Computed values

According to DFT (r2SCAN), amorphous CoTaSi (atomic ratio Co:Ta:Si = 72:10:18) (remark: a learned potential made the glass) has a harmonic heat capacity (100 K) of 0.196 J/(g K), a harmonic heat capacity (150 K) of 0.269 J/(g K), a harmonic heat capacity (200 K) of 0.308 J/(g K), a harmonic heat capacity (250 K) of 0.331 J/(g K), a harmonic heat capacity (300 K) of 0.344 J/(g K) and a harmonic heat capacity (400 K) of 0.359 J/(g K). According to r²SCAN+rVV10, amorphous In<sub>26.4</sub>Ge<sub>9.1</sub>Zr<sub>2.3</sub>O<sub>62.3</sub> (remark: a learned potential made the glass) has an electronic dielectric constant of 4.13 and a static dielectric constant of 14.9. At the hybrid DFT (HSE06) level, substitutional Sr on the Hf site in amorphous HfSiO<sub>4</sub> (remark: this method missed its lab check; a learned potential made the glass; only 2 of 6 sites gave a value) shows a standard deviation over sites of the vertical level above valence band (charge -2 to -1) of 0.00 eV. At the r²SCAN+rVV10 level, amorphous Ba–O–Bi–Si (2.8 at.% Ba, 62 at.% O, 22.6 at.% Bi and 12.6 at.% Si) (remark: a learned potential made the glass) shows a density of 6.59 g/cm³. According to r²SCAN+rVV10, amorphous Al<sub>23.3</sub>Si<sub>8.8</sub>Y<sub>6.1</sub>O<sub>61.8</sub> (remark: a learned potential made the glass) has a density of 3.263 g/cm³, a Young's modulus of 111.671 GPa, a mean coordination of the cations of 4.637, a mean bond length of 1.880 Å and a formation energy of -3.245 eV/atom. At the r²SCAN+rVV10 level, amorphous Zr53La47 oxide (remark: a learned potential made the glass) shows a Cahill-Pohl minimum thermal conductivity at 300 K of 0.84 W/(m K), a Cahill-Pohl minimum thermal conductivity at high temperature of 0.93 W/(m K), a longitudinal speed of sound of 5.03 km/s and a transverse speed of sound of 2.52 km/s. At the r²SCAN+rVV10 level, amorphous Hf<sub>26</sub>Si<sub>7.3</sub>O<sub>66.7</sub> (remark: a learned potential made the glass) shows a Cahill-Pohl minimum thermal conductivity at 300 K of 0.88 W/(m K), a Cahill-Pohl minimum thermal conductivity at high temperature of 0.97 W/(m K), a longitudinal speed of sound of 4.53 km/s and a transverse speed of sound of 2.47 km/s. According to r²SCAN+rVV10, amorphous Al<sub>30.8</sub>La<sub>9.2</sub>O<sub>60</sub> (remark: a learned potential made the glass; this method failed its lab check; its conductivities tend to be low) has a Allen-Feldman thermal conductivity (100 K) of 0.430 W/(m K), a Allen-Feldman thermal conductivity (150 K) of 0.642 W/(m K), a Allen-Feldman thermal conductivity (200 K) of 0.803 W/(m K), a Allen-Feldman thermal conductivity (250 K) of 0.921 W/(m K), a Allen-Feldman thermal conductivity (400 K) of 1.12 W/(m K) and a Allen-Feldman thermal conductivity (500 K) of 1.18 W/(m K). At the DFT (r2SCAN) level, amorphous AsSe (atomic ratio As:Se = 24:76) (remark: a learned potential made the glass) shows a static dielectric constant of 9.118. According to r²SCAN+rVV10, amorphous Ge23Sb18Si18Se41 (remark: a learned potential made the glass; this method failed its lab check; its conductivities tend to be low) has a Allen-Feldman thermal conductivity at 300 K of 0.159 W/(m K) and a thermal diffusivity at 300 K of 0.119 mm²/s. According to r²SCAN+rVV10, amorphous Hf51Sr30Zr19 oxide (remark: a learned potential made the glass) has a density of 6.98 g/cm³. At the r²SCAN with HSE06's shift level, amorphous Zr<sub>19.5</sub>La<sub>9.4</sub>Al<sub>7.2</sub>O<sub>63.9</sub> (remark: a learned potential made the glass) shows a calculated Tauc gap of 5.365 eV and a refractive index at 633 nm of 2.061. At the r²SCAN with HSE06's shift level, amorphous Hf<sub>19.7</sub>Ti<sub>13.7</sub>O<sub>66.7</sub> (remark: a learned potential made the glass) shows a calculated Tauc gap of 4.184 eV and a refractive index at 633 nm of 2.213. At the r²SCAN+rVV10 level, amorphous Al37Si34B29 oxynitride with 24% N (remark: a learned potential made the glass) shows a mean Born charge (Al) of 2.80 e, a mean Born charge (B) of 2.10 e, a mean Born charge (N) of -2.05 e, a mean Born charge (O) of -1.75 e and a mean Born charge (Si) of 3.16 e. According to hybrid DFT (HSE06), substitutional Cd on the Si site in amorphous Si<sub>2</sub>N<sub>2</sub>O (averaged over sites) (remark: this method missed its lab check in oxides; a learned potential made the glass) has a vertical level above valence band (charge -1 to -2) of 2.61 eV and a vertical level below conduction band (charge -1 to -2) of 2.08 eV. At the r²SCAN+rVV10 level, amorphous Al71P29 oxide (remark: a learned potential made the glass) shows a harmonic heat capacity (500 K) of 0.985 J/(g K) and a harmonic heat capacity (600 K) of 1.04 J/(g K). According to r²SCAN+rVV10, amorphous Zr69Hf24Al7 oxynitride with 50% N (remark: a learned potential made the glass) has a harmonic heat capacity (100 K) of 0.144 J/(g K), a harmonic heat capacity (150 K) of 0.223 J/(g K), a harmonic heat capacity (200 K) of 0.285 J/(g K), a harmonic heat capacity (250 K) of 0.332 J/(g K), a harmonic heat capacity (300 K) of 0.366 J/(g K) and a harmonic heat capacity (400 K) of 0.410 J/(g K). According to r²SCAN+rVV10, amorphous GeTeSe (atomic ratio Ge:Te:Se = 22:25:53) (remark: a learned potential made the glass; its conductivities tend to be high) has a Cahill-Pohl minimum thermal conductivity at 300 K of 0.24 W/(m K), a Cahill-Pohl minimum thermal conductivity at high temperature of 0.24 W/(m K), a longitudinal speed of sound of 2.12 km/s and a transverse speed of sound of 1.16 km/s. According to DFT (r2SCAN), amorphous FeSiB (atomic ratio Fe:Si:B = 57:11:32) (remark: a learned potential made the glass; this method failed its lab check) has a vibrational thermal conductivity at 300 K of 0.81 W/(m K). According to hybrid DFT (HSE06), substitutional Fe on the Si site in amorphous La<sub>2</sub>Si<sub>2</sub>O<sub>7</sub> (remark: this method missed its lab check; a learned potential made the glass) has a standard deviation over sites of the vertical level above valence band (charge +1 to 0) of 1.00 eV, a standard deviation over sites of the vertical level above valence band (charge 0 to -1) of 0.49 eV, a standard deviation over sites of the vertical level above valence band (charge -1 to 0) of 0.25 eV, a standard deviation over sites of the vertical level above valence band (charge -1 to -2) of 0.31 eV, a standard deviation over sites of the vertical level above valence band (charge -2 to -1) of 0.36 eV and a standard deviation over sites of the vertical level above valence band (charge -3 to -2) of 0.59 eV. At the hybrid DFT (HSE06) level, interstitial O in amorphous La2O3 (remark: this method missed its lab check; a learned potential made the glass; only 2 of 4 sites gave a value; often inside a band) shows a standard deviation over sites of the vertical level above valence band (charge 0 to +1) of 0.04 eV. According to r²SCAN+rVV10, amorphous Hf<sub>17.5</sub>Zr<sub>12.6</sub>Mg<sub>4.9</sub>O<sub>65</sub> (remark: a learned potential made the glass) has a density of 7.344 g/cm³, a Young's modulus of 139.872 GPa, a mean coordination of the cations of 6.243, a mean bond length of 2.105 Å and a formation energy of -3.619 eV/atom. At the r²SCAN+rVV10 level, amorphous Zn<sub>30.2</sub>Ge<sub>8.4</sub>In<sub>5.8</sub>O<sub>55.7</sub> (remark: a learned potential made the glass) shows a density of 5.53 g/cm³. At the r²SCAN+rVV10 level, amorphous Zr<sub>17</sub>Ti<sub>16.3</sub>O<sub>66.7</sub> (remark: a learned potential made the glass) shows a density of 4.80 g/cm³. At the hybrid DFT (HSE06) level, substitutional Bi on the Al site in amorphous Al<sub>2</sub>O<sub>3</sub> (averaged over sites) (remark: this method failed its lab check; a learned potential made the glass; only 3 of 6 sites gave a value) shows an effective correlation energy U (charge +1) of 0.05 eV and an effective correlation energy U (charge 0) of 3.71 eV. According to r²SCAN+rVV10, amorphous Al<sub>37.3</sub>Ta<sub>2</sub>O<sub>60.8</sub> (remark: a learned potential made the glass) has a mean Born charge (Al) of 2.80 e, a mean Born charge (O) of -1.87 e and a mean Born charge (Ta) of 5.00 e. According to r²SCAN+rVV10, amorphous 43.1MgO-19.8Al₂O₃-37.1SiO₂ (mol%) (remark: a learned potential made the glass; this method failed its lab check; its conductivities tend to be low) has a Allen-Feldman thermal conductivity at 300 K of 1.22 W/(m K) and a thermal diffusivity at 300 K of 0.523 mm²/s. According to r²SCAN+rVV10, amorphous Si87Al13 oxynitride with 6% N (remark: a learned potential made the glass) has a mean Born charge (Al) of 2.66 e, a mean Born charge (N) of -1.92 e, a mean Born charge (O) of -1.65 e and a mean Born charge (Si) of 3.20 e. At the r²SCAN+rVV10 level, amorphous In<sub>25.9</sub>Ga<sub>9.4</sub>Sn<sub>3.9</sub>O<sub>60.8</sub> (remark: a learned potential made the glass; this method failed its lab check; its conductivities tend to be low) shows a Allen-Feldman thermal conductivity at 300 K of 0.813 W/(m K) and a thermal diffusivity at 300 K of 0.321 mm²/s. At the DFT (r2SCAN) level, amorphous GeTeSe (atomic ratio Ge:Te:Se = 26:31:43) (remark: a learned potential made the glass) shows a static dielectric constant of 11.717. At the r²SCAN+rVV10 level, amorphous Al<sub>22.4</sub>B<sub>8.8</sub>Y<sub>8.8</sub>O<sub>60</sub> (remark: a learned potential made the glass; this method failed its lab check; its conductivities tend to be low) shows a Allen-Feldman thermal conductivity (100 K) of 0.455 W/(m K), a Allen-Feldman thermal conductivity (150 K) of 0.662 W/(m K), a Allen-Feldman thermal conductivity (200 K) of 0.812 W/(m K), a Allen-Feldman thermal conductivity (250 K) of 0.920 W/(m K), a Allen-Feldman thermal conductivity (400 K) of 1.10 W/(m K) and a Allen-Feldman thermal conductivity (500 K) of 1.16 W/(m K). According to r²SCAN+rVV10, amorphous Si<sub>22.2</sub>K<sub>12.9</sub>Na<sub>9.3</sub>O<sub>55.6</sub> (remark: a learned potential made the glass) has a density of 2.37 g/cm³.